1. Pt(MeCp)(CH3)3 adsorbed on Pt(111): rev-vdW-DF2 adsorption-induced change in zero-point energy -0.04 eV, total net Bader charge summed over the adsorbate atoms 0.37 e, ΔΦ upon adsorption (1 adsorbate per 1.69 nm²) -1.56 eV, largest harmonic frequency of the adsorbed species 3102 cm⁻¹
2. CH2CCHCCH adsorbed on Mo(321): rev-vdW-DF2 adsorption-induced change in zero-point energy 0.02 eV, total net Bader charge summed over the adsorbate atoms -1.81 e, ΔΦ upon adsorption (1 adsorbate per 1.11 nm²) -0.23 eV, largest harmonic frequency of the adsorbed species 3063 cm⁻¹
3. CH3I adsorbed on Si-terminated C54-TiSi2(111): rev-vdW-DF2 adsorption-induced change in zero-point energy 0.01 eV, total net Bader charge summed over the adsorbate atoms 0.00 e, ΔΦ upon adsorption (1 adsorbate per 1.36 nm²) -0.45 eV, largest harmonic frequency of the adsorbed species 3106 cm⁻¹
4. SiCl3CH2CHCH2 adsorbed on Ni/Si-terminated NiSi(111): rev-vdW-DF2 adsorption-induced change in zero-point energy 0.04 eV, total net Bader charge summed over the adsorbate atoms -1.21 e, ΔΦ upon adsorption (1 adsorbate per 1.16 nm²) -0.14 eV, largest harmonic frequency of the adsorbed species 2963 cm⁻¹